Hg₂TeF₅ (space group Fmm2) | r2SCAN+rVV10 | net magnetic moment μ 0.00 Bohr magnetons per atom
Zr₃CrSc₃MgN₈ (space group P2/m) | r2SCAN | bulk modulus 223 GPa
InGe3Te (space group P3m1) | r2SCAN+rVV10 | formation energy from the elements -0.06 eV atom⁻¹
TiLu₂O₅ (space group Cmcm) | r2SCAN, of the electrons alone, at long wavelengths | birefringence Δn 0.068 | refractive index 2.040
SnAlAuTe₄ (space group I4̄), temperature: 600, bands: hse06, carriers: holes, doping: 19 | perturbation theory (r2SCAN) | ε_∞ (AMSET input) 11.9
Ta3Re2B2 (space group Cmmm), (170) surface | r2SCAN | γ_surf 3.59 J/m^2
PdCuO₂ (space group P4₂/mmc), temperature: 300 | Boltzmann equation in PET-MAD, on a structure that the potential relaxed and DFT didn't | direction-averaged lattice thermal conductivity at room temperature from the phonon BTE with a machine-learning interatomic potential 31.10 W/m·K | MLIP-BTE lattice thermal conductivity κ_L in the best-conducting direction at room temperature 33.86 W/m·K | min. principal κ_L (300 K, BTE, MLIP) 29.71 W/m·K | MLIP-based Boltzmann-transport lattice thermal conductivity anisotropy (highest/lowest direction) at room temperature 1.14 | isotopically pure mean κ_L at room temperature (MLIP, BTE) 32.20 W/m·K | MLIP-BTE average phonon linewidth normalized by frequency at room temperature 1.05 %
TiPt₂O₆ (space group P2₁2₁2) | r2SCAN+U | D_calc 9.21 g cm⁻³ | E_compound − E_competing phases 18 meV atom⁻¹